First-principles data

S trapped at a vacancy of Ti in TiC (Fm-3m) (S next to 5 Ti and 6 C, host C displaced off the lattice sites) was studied in r2SCAN meta-GGA, where its vibrational energy ħω of S in the fixed host (lowest of three modes) equals 47 meV, its vibrational energy ħω of S in the fixed host (middle of three modes) equals 56 meV and its vibrational energy ħω of S in the fixed host (highest of three modes) equals 56 meV.
S_i in ZrSi2 (#63) (other low-lying configuration, S substitutes for a kicked-out Si, 3 Si and 4 Zr nearest neighbours, Si sublattice distorted, 0.42 Å off nearest ideal Si site) was studied in r2SCAN meta-GGA, where its vibrational energy ħω of S in the fixed host (lowest of three modes) equals 22 meV, its vibrational energy ħω of S in the fixed host (middle of three modes) equals 23 meV and its vibrational energy ħω of S in the fixed host (highest of three modes) equals 32 meV.